DFT results

formula; space group; case; functional; remark; highest optical phonon frequency at Γ [cm-1]
BaFeRhP2; I-4m2; -; MACE-MPA-0 (machine-learned potential); without LO-TO splitting; 327
ordered In0.6Al0.4P0.4Sb0.6; R3m, rhombohedral; +1.5% uniaxial strain along [1-100]; r²SCAN; without LO-TO splitting; 415
Ag2Al2Mg; C2/m, monoclinic; +3.6% biaxial strain in the (001) plane; r²SCAN; without LO-TO splitting; 294
NiCu4; I4/m; -; PET-OMat-S (machine-learned potential); without LO-TO splitting; 238
AlC3NSn3; Pm, monoclinic; -; SevenNet-0 (machine-learned potential); without LO-TO splitting; 730
ordered Cd0.25Hg0.5Zn0.25S; Cm, monoclinic; -1% uniaxial strain along [100]; r²SCAN; without LO-TO splitting; 315
RbCl2F; P4/mmm; -0.5% uniaxial strain along [100]; HSE; without LO-TO splitting; 497
ordered Cd0.6Zn0.4S0.2Te0.8; Cm, monoclinic; -; PET-MAD-S 1.6 (machine-learned potential); without LO-TO splitting; 282